crystal	symmetry	system	functional	remark	result	experimental value
SnGeSeS	Pmc2₁	(001) facet	r2SCAN+rVV10	-	specific surface energy 0.28 J/m2	-
GdMnNiCu₃	Amm2	-	r2SCAN meta-GGA	-	magnetic moment 0.60 μB per atom	-
beta′-molybdenum(VI) oxide	-	-	r2SCAN meta-GGA	-	crystal density 4.46 g/cm^3; decomposition energy (negative if stable) -33 meV per atom; cohesion energy 5.61 eV per atom	MoO3 (Pnma): density 4.69 g/cm³ (298 K); MoO3 (rhombic, Pnma): cohesive energy 5.5367 eV per atom (0 K)
Mn₂TiO₆	P4₂/mnm	-	r2SCAN+U, Reuss's bound at 300 K	-	Reuss-averaged bulk modulus at room temperature from r2SCAN with a Hubbard U correction 229.9 GPa	-
Ti4SnTe	I4mm	-	r2SCAN+rVV10	the magnetic order is undecided	maximum local magnetic moment 0.71 μ_B; volume magnetization μ_0M 0.15 T; magnitude of the spin polarisation P at the Fermi energy 20 %	-
Sn7Sb2Te2	R-3m	-	GGA-PBEsol	-	B_0 47 GPa	-
ScVCoB6	Pmma	-	r2SCAN meta-GGA	-	enthalpy of formation -0.69 eV per atom	-
CsGaGe₂₈P₄	F4̄3m	temperature: 300, bands: hse06, carriers: electrons, doping: 19	r2SCAN's bands fitted to HSE06's (with spin-orbit coupling)	-	electronic band gap used (HSE06 hybrid functional, spin-orbit effects included) 0.95 eV	-
MgHgZn₂Se₄	I4̄2m	-	r2SCAN+rVV10	-	B_0 59 GPa	-
Mg₆SeS₅	C2/m	-	r2SCAN meta-GGA	-	magnetic moment 0.00 μB per atom	-
VO (vanadium monoxide)	Pmmn	-	Boltzmann equation in r2SCAN+U	-	relative contribution of phonon coherences to the lattice thermal conductivity at room temperature (BTE, r2SCAN+U) 0.17 %; average phonon linewidth-to-frequency ratio at room temperature from the Boltzmann transport equation with r2SCAN+U 0.53 %	-
K₄TeO₅	P1̄	-	r2SCAN meta-GGA	or more	largest principal effective mass of holes 50 m_e	-